crystal & symmetry & method & remark & piezoelectric stress constant (e15) [C/m²] & piezoelectric stress constant (e31) [C/m²] & piezoelectric stress constant (e33) [C/m²] \\
\hline
InCrSbO6 & P4_2nm & r2SCAN+U and HSE06 & signs depend on the cell's orientation & 0.61 & 0.10 & -0.20 \\